K2CuAuCl6 (I4/mmm); r2SCAN meta-GGA; volume 25.7 Å³ per atom
Ta<sub>3</sub>W<sub>3</sub>Ti<sub>2</sub> (No. 71), at 8 GPa; EAM (force field); volume 16.4 Å³ per atom